Calculated properties

compound; case; functional; d_min(As–Zr), q = -1 [angstrom]; off-centre displacement of the As atom at charge -1 [angstrom]
ferroelectric orthorhombic ZrO2; As atom occupying an O lattice site, at the 4a Wyckoff position with 3 Zr + 1 O neighbours, average distance 2.23 Å; HSE06; 2.43; 0.66